{"formula": "Ag2In2SSeTe2", "sg": "C2, monoclinic", "xc": "r²SCAN", "hole effective mass (harmonic mean over directions) [m_0]": 0.224, "shear modulus (VRH average) [GPa]": 13.72, "isotropic Young's modulus in the Voigt–Reuss–Hill (VRH) scheme [GPa]": 37.19, "mixing enthalpy with respect to C2 Ag2In2STe3 and C2 Ag2In2SSe3 [meV/atom]": 9.460, "Poisson's ratio (Voigt–Reuss–Hill average)": 0.355, "longitudinal sound speed in the polycrystalline material [km s⁻¹]": 3.293}
{"formula": "Fe2Pd5", "sg": "C2/c, monoclinic", "xc": "EAM (force field)", "cell volume per atom [Å³/atom]": 14.0}
{"formula": "MgSnC2O6", "sg": "R-3", "case": "neutral C vacancy, 40-atom cell", "xc": "HSE", "calculated maximum bandgap in the neighbourhood of the Fermi energy [eV]": 3.074, "calculated energy gap between occupied and unoccupied states [eV]": 0.890}
{"formula": "Pd5V", "sg": "Cmmm, orthorhombic", "xc": "r²SCAN", "average DOS within approximately ±0.4 eV of the Fermi level [states/eV per atom]": 1.004, "near-EF spin polarization [%]": 39.56, "maximum local spin moment [μ_B]": 1.588}
{"formula": "Ba2Au5Ag5", "sg": "Pmmm", "case": "neutral Ba vacancy (next to 12 Ag and 6 Au), 24-atom cell", "xc": "HSE", "average DOS within approximately ±0.4 eV of the Fermi level [states/eV per atom]": 0.275}
{"formula": "ordered Hf0.75Ti0.25P(11-20) surface", "sg": "P3m1, trigonal", "case": "9.0 Å thick film", "xc": "HSE", "remark": "doubtful: it includes the strain energy of another functional's geometry", "E_surf [J m-2]": 1.83}
{"formula": "plattnerite (lead dioxide)", "case": "lead-site scandium (Sc_Pb), 1 in every 8 substituted", "xc": "GGA-PBEsol", "remark": "doubtful", "substitutional energy [eV]": -4.97}
{"formula": "CN5Ta5V", "sg": "P3m1, trigonal", "case": "neutral vacant vanadium site (Va_V), calculated in a cell of 48 atoms", "xc": "r²SCAN+rVV10", "average DOS within approximately ±0.4 eV of the Fermi level [states/eV per atom]": 0.343, "near-EF spin polarization [%]": 19.86, "total magnetization of the cell [μ_B]": 1.317, "maximum local spin moment [μ_B]": 0.585}
{"formula": "CsC", "sg": "Pnma", "case": "B substituting for C (6-fold site), 1 in 16", "xc": "HSE", "unit-cell parameter a [Å]": 9.711, "lattice constant b [Å]": 5.060, "length of lattice vector c [Å]": 10.45, "average nearest-neighbor distance at the doped site [Å]": 1.383, "relative change in mean atomic volume [%]": 0.900}
{"formula": "D03 Fe3Ga", "sg": "Fm-3m", "case": "Pb substituting for Ga, 1 in 8", "xc": "LDA", "average DOS within approximately ±0.4 eV of the Fermi level [states/eV per atom]": 1.073, "near-EF spin polarization [%]": -29.36, "maximum local spin moment [μ_B]": 2.434}
{"formula": "C2O2Rb", "sg": "P-1, triclinic", "case": "carbon-site arsenic (As_C), 1 in every 12 substituted", "xc": "r²SCAN", "remark": "doubtful: two programs disagree under PBEsol", "lattice constant b [Å]": 7.034, "length of lattice vector c [Å]": 6.680, "relative change in mean atomic volume [%]": 5.718}
{"formula": "ScRhGaAl4", "sg": "P4/mmm", "case": "Cd substituting for Al, 1 in 16", "xc": "PET-MAD-S 1.6 (machine-learned potential)", "substitutional energy [eV]": 0.80}
{"formula": "CoMoRu4(11-20) surface", "sg": "P-6m2, hexagonal", "case": "8.1 Å thick film", "xc": "HSE", "magnetization M [μB/atom]": 0.74}
{"formula": "PtCu6", "sg": "R-3m", "case": "(10-11) surface, 6.9 Å film", "xc": "MEAM (force field)", "E_surf [J m-2]": 1.24}
{"formula": "AlBaCu2(010) surface", "sg": "Pmmn, orthorhombic", "case": "6.9 Å thick film", "xc": "GGA-PBEsol", "workfunction [eV]": 3.54}
{"formula": "As2GeSc6Te3", "sg": "P-1, triclinic", "case": "neutral vacant tellurium site (Va_Te) (site 1 of 2), 36-atom supercell, referenced to the pure elements", "xc": "GGA-PBEsol", "E_f [eV]": 3.48}
{"formula": "MnV2S6", "sg": "C2/m", "case": "sheet, 1 layer", "xc": "rVV10", "remark": "doubtful", "calculated Eg [eV]": 0.00}
{"formula": "HLa2LiO3", "sg": "Immm, orthorhombic", "xc": "N12-SX", "calculated minimum direct energy gap [eV]": 4.117}
{"formula": "AlAs6Ga3In2", "sg": "Pmm2, orthorhombic", "case": "arsenic-site tin (Sn_As) (site 4 of 4), 1 in every 12 substituted", "xc": "WC", "calculated energy gap between occupied and unoccupied states [eV]": 0.000}
{"formula": "LaMgSn", "sg": "P4/nmm, tetragonal", "case": "neutral interstitial carbon atom (C_i), calculated in a cell of 24 atoms", "xc": "r²SCAN", "maximum host-atom displacement [Å]": 0.253}
{"formula": "Fe13Si2(100) surface", "sg": "C2/m, monoclinic", "case": "11.3 Å thick film", "xc": "WC", "average DOS within approximately ±0.2 eV of the Fermi level [states/eV per atom]": 0.938, "near-EF spin polarization [%]": -4.16, "maximum local spin moment [μ_B]": 2.613}
{"formula": "MoNb5", "sg": "Cmmm, orthorhombic", "xc": "SG4", "calculated Eg [eV]": 0.00}
{"formula": "rock salt hafnium nitride", "case": "hafnium-site platinum (Pt_Hf), 1 in every 16 substituted", "xc": "PET-OMAD-S (machine-learned potential)", "substitutional energy [eV]": 5.70}
{"formula": "PbS2Se2Sn2Zn", "sg": "P1, triclinic", "xc": "sX-LDA", "calculated Eg [eV]": 0.94}
{"formula": "NiSn(10-11) surface", "sg": "P6/mmm, hexagonal", "case": "11.4 Å thick film", "xc": "HSE", "workfunction [eV]": 4.57}
{"formula": "AsLa8S3Te4", "sg": "R-3m, rhombohedral", "xc": "LDA", "average DOS within approximately ±0.4 eV of the Fermi level [states/eV per atom]": 0.430}
{"formula": "Hf2InPt2Sb(110) surface", "sg": "I-42d, tetragonal", "case": "8.9 Å thick film", "xc": "r²SCAN", "average nearest-neighbour interatomic distance [Å]": 2.683, "film thickness (nucleus to nucleus) [Å]": 7.151, "separation of the closest pair of atoms [Å]": 2.617}
{"formula": "GaI4Na3", "sg": "I4/mmm, tetragonal", "case": "gallium-site tin (Sn_Ga), 1 in every 4 substituted", "xc": "GGA-PBEsol", "calculated energy gap between occupied and unoccupied states [eV]": 0.000}
{"formula": "FeSiY(100) surface", "sg": "P4/nmm, tetragonal", "case": "12.0 Å thick film", "xc": "AM05", "workfunction [eV]": 3.11}
{"formula": "Al4GdGe2Pt", "sg": "C2/m, monoclinic", "xc": "GGA-PBEsol", "average DOS within approximately ±0.4 eV of the Fermi level [states/eV per atom]": 0.400, "near-EF spin polarization [%]": -41.43, "maximum local spin moment [μ_B]": 6.960}
{"formula": "BeHg4Te5", "case": "slab cut parallel to the (010) plane, roughly 9 angstroms thick, using the ordered phase's crystallographic axes", "xc": "HSE", "E_vac − E_VBM [eV]": 5.37}
{"formula": "I6LuSb", "sg": "C2, monoclinic", "case": "ultrathin sheet, number of layers: 1", "xc": "LDA", "remark": "doubtful: it includes the strain energy of another functional's geometry", "formation energy per atom [eV/atom]": -1.15}